Calculated properties

decomposition of surface-bound CCCH₂CH₂C(O)O to surface-bound CCCH₂CH₂CO and oxygen adatom on Ir(100) by harmonic transition-state theory on r2SCAN+rVV10//rev-vdW-DF2 (remark: the same calculation in rev-vdW-DF2 missed its lab check on barriers) -> log10(k_1/s⁻¹), forward step, T = 200 °C 9.1, log10(k_1/s⁻¹), forward step, T = 300 °C 9.6, log10(k_1/s⁻¹), forward step, T = 400 °C 10.0, common logarithm of the rate constant of the back reaction in s⁻¹ per site, at 300 °C and unit coverages 7.0
the reaction Rh(C2H4)2(acac)* → Rh(C2H4)2* + acac* on Rh(211) precovered with 1.7 acac per nm², 1.78 nm² cell, acac: acetylacetonate by harmonic transition-state theory on RPBE//rev-vdW-DF2 (remark: a lower path may have been missed; DFT didn't follow the whole path; may be too fast, as any rise to the separated fragments isn't counted; the reactant is unbound in this method, so this means little) -> log10(k_1/s⁻¹), forward step, T = 200 °C 11.3, log10(k_1/s⁻¹), forward step, T = 300 °C 11.8, log10(k_1/s⁻¹), forward step, T = 400 °C 12.2